crystal, system, functional, result
α-cristobalite SiO2(101) with 4.9 single silanols per nm², "reaction O-AlH2(NMe3)* + H2O → O-AlH(OH)(NMe3)* + H2 (co-reactant's ligand exchange; following O-H* + AlH3(NMe3) → O-AlH2(NMe3)* + H2; the grafted Al is bonded to one O of the surface), 1.63 nm² cell", r2SCAN+rVV10, "zero-point correction to the barrier height measured from the adsorbed reactants -0.09 eV; ΔE_ZPE of the TS, referenced to infinitely separated reactants 0.03 eV; ΔE_ZPE for reactant adsorption before reaction 0.12 eV; ΔZPVE from isolated reactants to isolated products -0.09 eV"
"Ge-capped Si(001)-(2×1) surface, otherwise clean", "reaction AsH* → As* + H* (decomposition of an adsorbed fragment; the group's H moves to a surface Ge atom that is bonded to its site) bridging neighbouring atoms of two dimers in one row (Ge and Ge), 2.36 nm² cell", r2SCAN+rVV10, zero-point correction to the reaction barrier -0.07 eV; zero-point correction to the reaction energy 0.01 eV